We ran HSE06 on a (10-10)-oriented surface of BaRuY3 (P6_3/mmc, No. 194) (13.4 Å thick film) and found that its electron work function is 2.66 eV.
We ran PBEsol on a (100)-oriented surface of marcasite-type nickel diselenide (Pnnm, No. 58) (7.3 Å thick film) and found that its electron work function is 4.98 eV.
When the (10-10) surface of WPt3 (P63/mmc) (9.5 Å film) is calculated with LDA, the electron work function is 5.51 eV.
We ran r2SCAN on a (100)-oriented surface of FeIrLaSi2 (I-4m2, No. 119) (8.1 Å thick film) and found that its electron work function is 3.86 eV.
We ran GAM on a (110)-oriented surface of orthorhombic platinum silicide (Pnma, No. 62) (7.6 Å thick film) and found that its electron work function is 4.67 eV. Experiment gives PtSi (Pnma) a work function of 4.97 eV.
When the (10-10) surface of ScAl2 (P63/mmc) (13.8 Å film) is calculated with PBEsol, the electron work function is 3.72 eV.
We ran r2SCAN on a (001)-oriented surface of NiTi3 (Cmcm, No. 63) (4.1 Å thick film) and found that its electron work function is 3.89 eV.
We ran HSE06 on the (100) surface of HfNi2B2 (I4/mmm) (8.5 Å film) and found that its electron work function is 4.30 eV.
When a nanosheet of HfSe8SnTa2 (P2/m, No. 10) (1 layer thick) is calculated with HSE06+D3(BJ), the electron work function is 5.29 eV.
We ran r2SCAN on the (110) surface of CuGaGe (F-43m) (4.1 Å film) and found that its electron work function is 4.53 eV.
We ran PBEsol on a (100)-oriented surface of Fe2GeMnN (I4/mcm, No. 140) (7.7 Å thick film) (remark: not the ground state; doubtful) and found that its electron work function is 4.16 eV.
When a (110)-oriented surface of Ag4Si (P-42_1c, No. 114) (7.7 Å thick film) is calculated with HSEsol, the electron work function is 4.41 eV.
When a (010)-oriented surface of Al6NbW (C2/m, No. 12) (5.8 Å thick film) is calculated with r2SCAN, the electron work function is 4.37 eV.
We ran TASK on the (100) surface of SrPdSb (I41md) (4.5 Å film) and found that its electron work function is 2.58 eV.
We ran HSE06 on a (001)-oriented surface of C5Ta4W (I4/mmm, No. 139) (11.0 Å thick film) (remark: doubtful) and found that its electron work function is 3.36 eV.
When a (001)-oriented surface of Ga2NTi3 (P4_132, No. 213) (10.2 Å thick film) is calculated with HSE06, the electron work function is 3.81 eV.
When a film, in (110) orientation, of AuSc (thickness of about 14 Å, with substitution of the outermost Sc by Ti) is calculated with r2SCAN, the electron work function is 3.94 eV.
When the (001) surface of CaPtGa2 (Cmcm) (10.4 Å film) is calculated with BEEF-vdW, the electron work function is 4.18 eV.
When a film, in (001) orientation, of Au5Ga2Zn2 (thickness ≈ 10 Å, indices referred to the ordered cell) is calculated with PBEsol, the electron work function is 4.45 eV.
We ran r2SCAN+D3(BJ)-ATM+SOC on the (001) surface of Mg5Rh4Ga2 (P-1) (22.4 Å film) and found that its electron work function is 4.37 eV.
When a (100)-oriented surface of Nb8Ni (I4/mmm, No. 139) (4.8 Å thick film) is calculated with BEEF-vdW, the electron work function is 3.93 eV.
We ran HSE12s on a (001) film of Se (about 11 Å thick, with Te for the outermost Se) (remark: doubtful: the cells may differ in a second way, such as a distortion that only some of them made, so their differences needn't come from the stated change) and found that its electron work function is 5.38 eV.
We ran rMS-RPBEl on the (100) surface of Sr2Cu2Zn (Immm) (8.5 Å film) and found that its electron work function is 2.37 eV.
We ran HSE06 on a (110)-oriented surface of Mo3Nb5 (P4/mmm, No. 123) (6.8 Å thick film) and found that its electron work function is 4.61 eV.
When a (110)-oriented surface of PdY3Zn2 (P4/mmm, No. 123) (9.9 Å thick film) is calculated with LDA, the electron work function is 3.54 eV.
When a (101) film of Sc5Cu4Al (about 13 Å thick ({510} on the underlying cubic axes), with Pd for the outermost Cu) is calculated with PBEsol, the electron work function is 3.74 eV.
We ran r2SCAN+SOC on a (100)-oriented surface of CuInPt2 (I4/mmm, No. 139) (8.1 Å thick film) and found that its electron work function is 4.74 eV.
When a (100)-oriented surface of FePdSi2Y (I-4m2, No. 119) (11.8 Å thick film) is calculated with LDA, the electron work function is 4.13 eV.
We ran PBEsol on a (100)-oriented surface of strontium arsenide (Immm, No. 71) (9.1 Å thick film) and found that its electron work function is 2.92 eV.
When a (100) film of Ti3GaAl2 (about 8 Å thick ({112} on the underlying tetragonal axes), with Sn for the outermost Al) is calculated with PBEsol, the electron work function is 4.13 eV.
When a (100)-oriented surface of CaCoGe2Pd (I-4m2, No. 119) (6.1 Å thick film) is calculated with TASK (remark: doubtful), the electron work function is 3.50 eV.
When the (100) surface of NbMoN (P4/nmm) (6.1 Å film) is calculated with HSE06, the electron work function is 3.57 eV.